Simulation summary

Sr2Bi2Te5 (P-3m1, #164), temperature: 600, carriers: electrons, doping: 19 by AMSET, without screening, in r2SCAN -> electron mobility at 600 K (AMSET) 26 cm2/V·s, thermoelectric power from AMSET for 10¹⁹ electrons/cm³ at 600 K -228 uV/K, maximum n-type power factor at 600 K (AMSET) 2.0 μW/(cm K²)
In2TeSe (P-6m2, #187) by AMSET without the carriers' screening of phonons (r2SCAN's bands fitted to HSE06's, with spin-orbit coupling) -> electron mobility at 600 K (AMSET) 255 cm2/V·s, maximum n-type power factor at 600 K (AMSET) 4.8 μW/(cm K²), thermoelectric power from AMSET for 10¹⁹ electrons/cm³ at 600 K -136 uV/K, zT_max (n-type, 600 K, assumed κ_lat) 0.25, electron mobility μ_e at 600 K along the second-highest-mobility axis (AMSET) 224 cm2/V·s, 1/τ_POP (electrons, pure crystal, 600 K) 45.4 per ps
arsenopyrite-type RuSbTe by AMSET without the carriers' screening of phonons (r2SCAN's bands fitted to HSE06's, with spin-orbit coupling) -> electron mobility at 600 K (AMSET) 7 cm2/V·s, maximum n-type power factor at 600 K (AMSET) 40.5 μW/(cm K²), thermoelectric power from AMSET for 10¹⁹ electrons/cm³ at 600 K -587 uV/K, zT_max (n-type, 600 K, assumed κ_lat) 1.23, electron mobility μ_e at 600 K along the second-highest-mobility axis (AMSET) 6 cm2/V·s, 1/τ_POP (electrons, pure crystal, 600 K) 94.9 per ps
Sr4Cu2O7 (P2_1/c, #14) by AMSET without the carriers' screening of phonons (r2SCAN's bands fitted to HSE06's, with spin-orbit coupling) -> electron mobility at 600 K (AMSET) 1 cm2/V·s, maximum n-type power factor at 600 K (AMSET) 1.1 μW/(cm K²), thermoelectric power from AMSET for 10¹⁹ electrons/cm³ at 600 K -517 uV/K, zT_max (n-type, 600 K, assumed κ_lat) 0.06, electron mobility μ_e at 600 K along the second-highest-mobility axis (AMSET) 1 cm2/V·s, 1/τ_POP (electrons, pure crystal, 600 K) 474.3 per ps
Ag2GaAlS4 (I-4, #82) by AMSET without the carriers' screening of phonons (r2SCAN's bands fitted to HSE06's, with spin-orbit coupling) -> electron mobility at 600 K (AMSET) 80 cm2/V·s, maximum n-type power factor at 600 K (AMSET) 4.1 μW/(cm K²), thermoelectric power from AMSET for 10¹⁹ electrons/cm³ at 600 K -201 uV/K, zT_max (n-type, 600 K, assumed κ_lat) 0.21, electron mobility μ_e at 600 K along the second-highest-mobility axis (AMSET) 77 cm2/V·s, 1/τ_POP (electrons, pure crystal, 600 K) 84.5 per ps
elpasolite cesium silver bismuth chloride by AMSET without the carriers' screening of phonons (r2SCAN's bands fitted to HSE06's, with spin-orbit coupling) -> electron mobility at 600 K (AMSET) 2 cm2/V·s, maximum n-type power factor at 600 K (AMSET) 2.1 μW/(cm K²), thermoelectric power from AMSET for 10¹⁹ electrons/cm³ at 600 K -440 uV/K, zT_max (n-type, 600 K, assumed κ_lat) 0.12, electron mobility μ_e at 600 K along the second-highest-mobility axis (AMSET) 2 cm2/V·s, 1/τ_POP (electrons, pure crystal, 600 K) 816.0 per ps
K2ZnTe2 (Ibam, #72) by AMSET without the carriers' screening of phonons (r2SCAN's bands fitted to HSE06's, with spin-orbit coupling) -> electron mobility at 600 K (AMSET) 5 cm2/V·s, maximum n-type power factor at 600 K (AMSET) 3.6 μW/(cm K²), thermoelectric power from AMSET for 10¹⁹ electrons/cm³ at 600 K -419 uV/K, zT_max (n-type, 600 K, assumed κ_lat) 0.19, electron mobility μ_e at 600 K along the second-highest-mobility axis (AMSET) 5 cm2/V·s, 1/τ_POP (electrons, pure crystal, 600 K) 455.4 per ps
MgCdTe2 (P-4m2, #115) by AMSET without the carriers' screening of phonons (r2SCAN's bands fitted to HSE06's, with spin-orbit coupling) -> electron mobility at 600 K (AMSET) 111 cm2/V·s, maximum n-type power factor at 600 K (AMSET) 3.9 μW/(cm K²), thermoelectric power from AMSET for 10¹⁹ electrons/cm³ at 600 K -168 uV/K, zT_max (n-type, 600 K, assumed κ_lat) 0.20, electron mobility μ_e at 600 K along the second-highest-mobility axis (AMSET) 115 cm2/V·s, 1/τ_POP (electrons, pure crystal, 600 K) 89.5 per ps
Ag2Ga2TeS3 (C2, #5) by AMSET without the carriers' screening of phonons (r2SCAN's bands fitted to HSE06's, with spin-orbit coupling) -> electron mobility at 600 K (AMSET) 117 cm2/V·s, maximum n-type power factor at 600 K (AMSET) 4.8 μW/(cm K²), thermoelectric power from AMSET for 10¹⁹ electrons/cm³ at 600 K -179 uV/K, zT_max (n-type, 600 K, assumed κ_lat) 0.24, electron mobility μ_e at 600 K along the second-highest-mobility axis (AMSET) 114 cm2/V·s, 1/τ_POP (electrons, pure crystal, 600 K) 71.2 per ps
Sc4SeS5 (C2/m) by AMSET without the carriers' screening of phonons (r2SCAN's bands fitted to HSE06's, with spin-orbit coupling) -> electron mobility at 600 K (AMSET) 17 cm2/V·s, maximum n-type power factor at 600 K (AMSET) 5.3 μW/(cm K²), thermoelectric power from AMSET for 10¹⁹ electrons/cm³ at 600 K -336 uV/K, zT_max (n-type, 600 K, assumed κ_lat) 0.27, electron mobility μ_e at 600 K along the second-highest-mobility axis (AMSET) 25 cm2/V·s, 1/τ_POP (electrons, pure crystal, 600 K) 207.9 per ps
AgZn3InS5 (P1, #1) by AMSET without the carriers' screening of phonons (r2SCAN's bands fitted to HSE06's, with spin-orbit coupling) -> electron mobility at 600 K (AMSET) 78 cm2/V·s, maximum n-type power factor at 600 K (AMSET) 3.7 μW/(cm K²), thermoelectric power from AMSET for 10¹⁹ electrons/cm³ at 600 K -192 uV/K, zT_max (n-type, 600 K, assumed κ_lat) 0.19, electron mobility μ_e at 600 K along the second-highest-mobility axis (AMSET) 78 cm2/V·s, 1/τ_POP (electrons, pure crystal, 600 K) 96.0 per ps
Pb2Sb2Te4S (P-3m1, #164), temperature: 600, bands: hse06, carriers: electrons, doping: 19 by AMSET without the carriers' screening of phonons (r2SCAN's bands fitted to HSE06's, with spin-orbit coupling) -> electron mobility at 600 K (AMSET) 233 cm2/V·s, electron mobility μ_e at 600 K along the second-highest-mobility axis (AMSET) 335 cm2/V·s, ratio of POP to total scattering rate for electrons in the pristine crystal at T = 600 K 95 %, 1/τ_POP (electrons, pure crystal, 600 K) 55.6 per ps, AMSET-calculated mobility at 600 K for an electron concentration of 10¹⁹ cm⁻³ 163 cm2/V·s, AMSET n-type conductivity at 600 K for n = 10¹⁹ cm⁻³ 264 S/cm
Bi2TeS2 (R-3m), temperature: 600, bands: hse06, carriers: electrons, doping: 19 by AMSET without the carriers' screening of phonons (r2SCAN's bands fitted to HSE06's, with spin-orbit coupling) -> electron mobility at 600 K (AMSET) 83 cm2/V·s, electron mobility μ_e at 600 K along the second-highest-mobility axis (AMSET) 120 cm2/V·s, ratio of POP to total scattering rate for electrons in the pristine crystal at T = 600 K 97 %, 1/τ_POP (electrons, pure crystal, 600 K) 102.7 per ps, AMSET-calculated mobility at 600 K for an electron concentration of 10¹⁹ cm⁻³ 68 cm2/V·s, AMSET n-type conductivity at 600 K for n = 10¹⁹ cm⁻³ 109 S/cm
Al2BiAs (I-42d, #122) by AMSET without the carriers' screening of phonons (r2SCAN's bands fitted to HSE06's, with spin-orbit coupling) -> electron mobility at 600 K (AMSET) 155 cm2/V·s, maximum n-type power factor at 600 K (AMSET) 36.6 μW/(cm K²), thermoelectric power from AMSET for 10¹⁹ electrons/cm³ at 600 K -351 uV/K, zT_max (n-type, 600 K, assumed κ_lat) 1.17, electron mobility μ_e at 600 K along the second-highest-mobility axis (AMSET) 179 cm2/V·s, 1/τ_POP (electrons, pure crystal, 600 K) 27.9 per ps
alpha-KNO3 (Pnma) by AMSET without the carriers' screening of phonons (r2SCAN's bands fitted to HSE06's, with spin-orbit coupling) -> electron mobility at 600 K (AMSET) 0.0 cm2/V·s, maximum n-type power factor at 600 K (AMSET) 0.6 μW/(cm K²), thermoelectric power from AMSET for 10¹⁹ electrons/cm³ at 600 K -455 uV/K, zT_max (n-type, 600 K, assumed κ_lat) 0.03, electron mobility μ_e at 600 K along the second-highest-mobility axis (AMSET) 0.0 cm2/V·s, 1/τ_POP (electrons, pure crystal, 600 K) 1560.2 per ps
Ba3AlP3 (Cmce, #64) by AMSET without the carriers' screening of phonons (r2SCAN's bands fitted to HSE06's, with spin-orbit coupling) -> electron mobility at 600 K (AMSET) 7 cm2/V·s, maximum n-type power factor at 600 K (AMSET) 2.8 μW/(cm K²), thermoelectric power from AMSET for 10¹⁹ electrons/cm³ at 600 K -350 uV/K, zT_max (n-type, 600 K, assumed κ_lat) 0.15, electron mobility μ_e at 600 K along the second-highest-mobility axis (AMSET) 5 cm2/V·s, 1/τ_POP (electrons, pure crystal, 600 K) 308.1 per ps